First-principles data

We ran LAK on r2SCAN geometries on heavily bismuth-doped 4H-SiC (P6_3mc) with 1.56% silicon-site substitution (7.6×10²⁰ cm⁻³) (charge-neutral periodic doping, quasicubic site bonded to 4 carbon atoms, cell fixed to the undoped r2SCAN lattice, dopant site symmetry 3m, no spin-orbit interaction) (remark: not checked against measurements; another form is close in energy, and other methods may prefer it) and found that its calculated mean energy of the majority-spin Bi s level in the gap (above the valence band edge) is 2.78 eV, its calculated bottom of the majority-spin Bi s level in the gap (above the valence band edge) is 2.42 eV, its calculated top of the majority-spin Bi s level in the gap (above the valence band edge) is 2.97 eV, its filling of the majority-spin Bi s level in the gap is 76 % and its share on Bi of the majority-spin Bi s level in the gap is 31 %.
When tetragonal SnO2 (P42/mnm) with 6.25% of the Sn atoms replaced by Bi (1.7×10²¹ cm⁻³) (non-SOC calculation, ordered array of neutral impurities, host at its undoped r2SCAN lattice constants) is calculated with TASK on r2SCAN geometries (remark: not checked against measurements; its carriers are neither clearly free nor bound), the calculated mean energy of the majority-spin Bi s level in the gap (above the valence band edge) is 1.64 eV, the calculated bottom of the majority-spin Bi s level in the gap (above the valence band edge) is 1.22 eV, the calculated top of the majority-spin Bi s level in the gap (above the valence band edge) is 1.76 eV, the filling of the majority-spin Bi s level in the gap is 98 % and the share on Bi of the majority-spin Bi s level in the gap is 32 %.
When Bi-substituted 4H-SiC (P63mc, 2.08% of Si atoms replaced, dopant density 1.0×10²¹ cm⁻³) (charge-neutral periodic doping, quasicubic site bonded to 4 carbon atoms, cell fixed to the undoped r2SCAN lattice, dopant site symmetry 3m, no spin-orbit interaction) is calculated with LAK on r2SCAN geometries (remark: not checked against measurements; another form is close in energy, and other methods may prefer it), the calculated mean energy of the majority-spin Bi s level in the gap (above the valence band edge) is 2.69 eV, the calculated bottom of the majority-spin Bi s level in the gap (above the valence band edge) is 2.26 eV, the calculated top of the majority-spin Bi s level in the gap (above the valence band edge) is 2.88 eV, the filling of the majority-spin Bi s level in the gap is 87 % and the share on Bi of the majority-spin Bi s level in the gap is 32 %.